Calculated properties

| Compound | Symmetry | Case | Functional | Remark | Result |
|---|---|---|---|---|---|
| Ga2 O7 Si2 | P2<sub>1</sub>/c | O<sub>i</sub> defect, in the growth regime where the defect forms most readily | r2SCAN with HSE06 band edges | further charges may be stable | energy of formation for net charge +2 with the electron chemical potential at the VBM 1.18 eV; energy of formation for net charge +1 with the electron chemical potential at the VBM 1.81 eV; energy of formation for net charge 0 with the electron chemical potential at the VBM 3.29 eV; energy of formation for net charge -1 with the electron chemical potential at the VBM 6.46 eV; energy of formation for net charge -2 with the electron chemical potential at the VBM 9.47 eV |
| yttrium palladium silicide (YPdSi) | Pmmn | (001) facet, Pd-terminated, with Si and Y beneath | DFT (r2SCAN) | - | workfunction 4.19 eV |
| Pb2MoO5 | C2/m | (100) surface, ending in O over Mo | DFT (r2SCAN) | - | outward displacement of the outermost O atoms relative to the slab centre -0.22 Å |
| scandium iodate | R-3 | - | r2SCAN+rVV10 | - | convex hull distance ΔE<sub>hull</sub> 0.0 meV/atom; cohesive energy 3.70 eV atom⁻¹; density 4.99 g/cm³; ΔE<sub>f</sub> with SOC -1.050 eV atom⁻¹ |
| SrMg2Au | Cmcm | (100) surface, ending in SrMg2Au over SrMg2Au | DFT (r2SCAN) | - | outward displacement of the outermost Sr atoms relative to the slab centre -0.02 Å; outward displacement of the outermost Au atoms relative to the slab centre -0.24 Å; outward displacement of the outermost Mg atoms relative to the slab centre -0.07 Å |
| potassium aluminum arsenide (K<sub>3</sub>AlAs<sub>2</sub>) | P-1 | Al<sub>As</sub> defect, 2i site, fractional coordinates 0.3, 0.66, 0.81, growth regime where this defect forms most readily | r2SCAN+rVV10 with HSE06 band edges | - | midgap formation energy 1.41 eV |
| Cu1 Mn3 O16 P4 (001) surface | Pm | O-terminated, with P and O beneath | DFT (r2SCAN) | The work function lies outside the usual range, so it may be wrong | average surface energy 1.22 J/m2; average isotropic surface stress (positive = tensile) 1.2 N/m |
| Ag1 As1 O4 Sr1 | Cmcm | Si<sub>As</sub> defect | r2SCAN with HSE06 band edges | further charges may be stable | no-phonon line energy for electron trapping by the defect in charge state 0 1.95 eV; relaxation energy for electron capture in charge state 0 1.00 eV; average vibrational quantum for electron capture by a centre of charge 0 59 meV; lower bound on the Huang–Rhys factor S for electron capture in charge state 0 16.9; classical CC-diagram barrier to nonradiative electron trapping by a defect of charge 0 0.22 eV; emission maximum assuming radiative electron capture by a center of charge 0 0.95 eV |
| iridium germanide (Ir<sub>4</sub>Ge<sub>5</sub>) | P-4c2 | (100) facet, terminated by a half-occupied layer of Ge, with Ge and Ge beneath, from the bulk band edges | DFT (r2SCAN) | - | E<sub>vac</sub> − E<sub>CBM</sub> 4.42 eV |
| magnesium indium fluoride (MgIn<sub>2</sub>F<sub>4</sub>) | C2/c | (110) facet, In-terminated, with F beneath | DFT (r2SCAN) | - | outward displacement of the outermost In atoms relative to the slab centre -0.39 Å |
| F1 P1 Si1 | R3m | - | r2SCAN+rVV10 | - | formation enthalpy -1.44 eV atom⁻¹ |
| manganese tin fluoride (MnSnF<sub>4</sub>) | P-1 | (001) facet, Sn-terminated, with 2 F beneath | r2SCAN+U | - | site-projected magnetic moment of the outermost Mn atoms 4.22 Bohr magnetons |